Task: estimate the r2SCAN on HSE06 geometries result for Mn on Zr's site in monoclinic ZrO2 [P21/c] (charge -1, spin 2, about C1 symmetry, nucleus: Zr with 7 O at 2.05 to 2.28 Å, 3.13 Å from the atom with the most spin) (remark: not checked against measurements).
Answer: quadrupole coupling eQVzz/h of ⁹¹Zr -24.1 MHz